First-principles data

At the r2SCAN+rVV10 level, an isolated slab with 6 metal-atom layers built from bulk ferroelectric Pca21 ZrO2 in the (111) orientation (polar c axis, 1×2 cell, 2 OH⁻ on the P+ face and 2 H⁺ on the P− face, 2 La_Zr + 1 V_O per 92 Å² cell, La in the outermost cation layer of the P− face) (remark: not checked against measurements; includes a lasting rearrangement of the host) shows a solution energy (taking up hexagonal La2O3 and giving off monoclinic ZrO2) of -0.986 eV per La.